First-principles data

We ran MACE-MPA-0 (machine-learned potential) on NbAgNi4 (space group F-43m) and found that its E_f is -0.13 eV per atom. When C2 Ga1 S1 Zr4 (space group P-6m2, No. 187) is calculated with AM05, the E_f is -1.11 eV per atom. We ran DFT-PBEsol on Ag4 Pd1 Rh1 (space group Pmmm, No. 47) and found that its electronic density of states near the Fermi level (within about 0.2 eV) is 0.555 states/eV per atom, its spin polarization near the Fermi level is -25.98 % and its maximum local spin moment is 0.533 μB. When Bi1 Br6 K1 Na2 (space group R3, No. 146) ((0001) biaxial strain, ε = +1.6%) is calculated with MACE-MPA-0 (machine-learned potential) (remark: without LO-TO splitting), the highest-frequency Γ mode without LO–TO splitting is 154 1/cm.